## ordered Hf0.5Zr1.5C(02-21) slab in R-3m, no. 166
DFT (r2SCAN) results
surface energy: 2.30 J m⁻²

## Fe6CoSi in R-3m, (02-21) surface
DFT (r2SCAN) results
surface energy: 2.57 J m⁻²

## CoFe5(116) slab in P4/mmm, no. 123
DFT (r2SCAN) results
surface energy: 2.74 J m⁻²

## TaSc4N5(310) slab in I4/m, no. 87
DFT (r2SCAN) results
surface energy: 1.49 J m⁻²

## Al2CuAgS4(102) slab in I-42m, no. 121
DFT (r2SCAN) results
surface energy: 0.54 J m⁻²

## Ta3HfN4(310) slab in Pm-3m, no. 221
DFT (r2SCAN) results
remark: perhaps lowered by a distortion
surface energy: 1.61 J m⁻²

## y-Y2Si2O7(012) slab
DFT (r2SCAN) results
surface energy: 1.22 J m⁻²

## Cu6Zr5(010) slab in Cmmm, no. 65
DFT (r2SCAN) results
surface energy: 1.64 J m⁻²

## Cr2Nb2C3(10-17) slab in R-3m, no. 166
DFT (r2SCAN) results
surface energy: 1.69 J m⁻²

## Sc3RbSe4(0001) slab in P63/mmc, no. 194
DFT (r2SCAN) results
surface energy: 0.44 J m⁻²

## Mn4Zr3Ge4(011) slab in Immm, no. 71
DFT (r2SCAN) results
surface energy: 1.60 J m⁻²

## Sn4Pd6Sr(11-20) slab in P-6m2, no. 187
r²SCAN+rVV10 results
surface energy: 1.23 J m⁻²

## B20 RuGe(110) slab
r²SCAN+rVV10 results
surface energy: 2.12 J m⁻²

## GaZr3C(130) slab in Cmcm, no. 63
DFT (r2SCAN) results
surface energy: 1.86 J m⁻²

## Rh2KP2(001) slab in I4/mmm, no. 139
DFT (r2SCAN) results
surface energy: 0.39 J m⁻²

## NbHf2C3(130) slab in Immm, no. 71
DFT (r2SCAN) results
surface energy: 1.70 J m⁻²